Calculated properties

We ran r2SCAN+rVV10 on the (001) face of YGe in I41/amd (film thickness 16.0 Å) and found that its density of states within about 0.2 eV of the Fermi level is 0.662 states/eV per atom.
We ran BLYP on Y2Zn2Al in P4/mbm and found that its density of states within about 0.2 eV of the Fermi level is 0.904 states/eV per atom.
When the (110) surface of VMn2Zn in P4/mmm (8.2 Å film) is calculated with DFT-r2SCAN (remark: doubtful), the density of states within about 0.2 eV of the Fermi level is 0.469 states/eV per atom, the spin polarisation near the Fermi level is -5.04 % and the largest spin moment on one atom is 3.842 μB.
We ran r2SCAN+SOC on BaSrMgPd in R3m and found that its density of states within about 0.2 eV of the Fermi level is 0.676 states/eV per atom.
When the (11-20) face of Au3Ag in P-6m2 (film thickness 5.7 Å) is calculated with DFT (LDA), the density of states within about 0.2 eV of the Fermi level is 0.367 states/eV per atom.
When the (010) face of Pt3Ni4 in Immm (film thickness 7.1 Å) is calculated with WC, the density of states within about 0.2 eV of the Fermi level is 1.676 states/eV per atom, the spin polarisation near the Fermi level is -61.69 % and the largest spin moment on one atom is 0.803 μB.
We ran DFT-r2SCAN on Mg3Sc4Al in P4/mmm and found that its density of states within about 0.2 eV of the Fermi level is 0.864 states/eV per atom.
When the (10-11) face of Ni3Sn2 in R-3m (film thickness 17.6 Å) is calculated with DFT-r2SCAN, the density of states within about 0.2 eV of the Fermi level is 0.641 states/eV per atom.